Within r2SCAN, a C substitutional on Si in alpha-quartz silica (P3221) (charge 0, C2 symmetry, local vibrational mode: the 5th highest of 6, in a phonon gap) is found to have a share of the mode's kinetic energy (on an O 1.38 Å from the defect's C, the higher in share of 2 such) of 0.18, a share of the mode's kinetic energy (on an O 1.38 Å from the defect's C, the lower in share of 2 such) of 0.17, a share of the mode's kinetic energy (on the defect's C) of 0.16, a share of the mode's kinetic energy (on a nearby Si, the highest in share of 4 such) of 0.10, a share of the mode's kinetic energy (on an O 1.40 Å from the defect's C, the higher in share of 2 such) of 0.10 and a share of the mode's kinetic energy (on a nearby Si, the 2nd highest in share of 4 such) of 0.10.

Within r2SCAN, C on Si's site next to a vacancy of Si in 4H-SiC (P63mc) (4H polytype, charge -1, Cs symmetry, local vibrational mode: the 3rd highest of 3, mostly of atoms other than the defect's C, in a phonon gap) (remark: the ground state's spin is unsure) is found to have a share of the mode's kinetic energy (on a C 1.71 Å from the defect's C) of 0.54, a share of the mode's kinetic energy (on a nearby Si) of 0.07, a share of the mode's kinetic energy (on a C 1.68 Å from the defect's C) of 0.04, a share of the mode's kinetic energy (on the defect's C) of 0.03 and a share of the mode's kinetic energy (on a nearby C) of 0.02.

Within r2SCAN, a B substitutional on Ga next to a Mg substitutional on Ga in α-gallium nitride (charge -1, C1 symmetry, local vibrational mode: the highest of 8) is found to have a share of the mode's kinetic energy (on the defect's B) of 0.50, a share of the mode's kinetic energy (on an N 1.59 Å from the defect's B) of 0.16, a share of the mode's kinetic energy (on an N 1.71 Å from the defect's B) of 0.06, a share of the mode's kinetic energy (on an N 1.67 Å from the defect's B) of 0.06, a share of the mode's kinetic energy (on an N 1.69 Å from the defect's B) of 0.06 and an angle of the motion from the c axis (for the defect's B) of 72 degrees.

The C interstitial next to the N interstitial in diamond cubic silicon (Fd-3m) (charge 0, Cs symmetry, local vibrational mode: the 5th highest of 6, mostly of atoms other than the defect's N and C) was studied in r2SCAN, where its share of the mode's kinetic energy (on a Si 1.77 Å from the defect's N) equals 0.41, its share of the mode's kinetic energy (on a Si 1.74 Å from the defect's N) equals 0.30, its share of the mode's kinetic energy (on a Si 1.72 Å from the defect's N) equals 0.17, its share of the mode's kinetic energy (on a nearby Si, the higher in share of 2 such) equals 0.02, its share of the mode's kinetic energy (on a nearby Si, the lower in share of 2 such) equals 0.02 and its share of the mode's kinetic energy (on the defect's N) equals 0.02.